We ran DFT (r2SCAN) on Ag2HgSiS3Se (Cm) and found that its volume is 23.1 Å³/atom.